DFT results

Q: What does optB88-vdW//rev-vdW-DF2 give for the CH3C(N)NC* fragmentation step giving CH3CN* + CN* on a CoAl(110) slab with an Al/Co mixed termination (remark: not checked against measurements; the program warned about an electronic state)?
A: The ΔE of reaction with adsorbates at infinite separation is -0.38 eV.

Task: estimate the rev-vdW-DF2 result for the splitting of surface-bound BO into adsorbed boron and oxygen atoms on Mo(110) (remark: not checked against measurements).
Answer: ΔE of reaction with adsorbates at infinite separation -0.23 eV